DFT results

When CaNiZn [Imma] (in the CaNiAu lattice) is calculated with DFT (PBEsol), the density of states within about 0.2 eV of the Fermi level is 0.670 states/eV per atom, the Drude plasma energy (mean over directions) is 4.466 eV and the resistivity times mean free path, ρλ (mean over directions) is 11.88 10⁻¹⁶ Ω m². We ran SG4 on AuLiNb [Cmme] (external pressure of 9 GPa) and found that its density of states within about 0.2 eV of the Fermi level is 0.506 states/eV per atom. When MgMnP [P4/nmm] is calculated with DFT (PBEsol), the density of states within about 0.2 eV of the Fermi level is 0.509 states/eV per atom, the spin polarisation near the Fermi level is -30.61 % and the largest spin moment on one atom is 1.528 μB. We ran optB88-vdW on SnTi2 [P6_3/mmc] (remark: doubtful) and found that its density of states within about 0.2 eV of the Fermi level is 0.599 states/eV per atom. When AuZn5 [P-62m] ((0001) in-plane biaxial strain of -0.5%) is calculated with DFT (PBEsol), the density of states within about 0.2 eV of the Fermi level is 0.184 states/eV per atom, the energy relative to the unstrained cell is 0.536 meV/atom and the mean in-plane stress, positive in tension is -0.993 GPa. We ran hybrid DFT (HSE06) on LuRu2 [Fd-3m] and found that its density of states within about 0.2 eV of the Fermi level is 0.576 states/eV per atom. When ScRhGe [P-62m] is calculated with WC, the density of states within about 0.2 eV of the Fermi level is 0.417 states/eV per atom. When ordered Si0.5Sn0.5 [Amm2] is calculated with DFT (LDA), the density of states within about 0.2 eV of the Fermi level is 0.063 states/eV per atom.